r²SCAN+rVV10 gives a gain peak (mostly the N-H stretch of weakly hydrogen-bonded NH2 bonded to Hf and Si; the higher in wavenumber of 2 such) in the infrared difference spectrum (after less before, reacting groups only, field normal to the surface, 20 cm-1 line width) of the step N-HfCl3* + NH3 → N-HfCl2(NH2)* + HCl (earlier: HfCl4 binds at N-H and loses Cl as HCl) on β-Si<sub>3</sub>N<sub>4</sub>(0001) (NH<sub>2</sub>: 6.0 nm⁻², NH: 6.0 nm⁻²) (in-plane cell area of 1.5 nm²) (remark: not checked against measurements; the product may have lower forms) a per-cell gain in infrared absorption intensity, given as that of one equally tall line of 10 km/mol.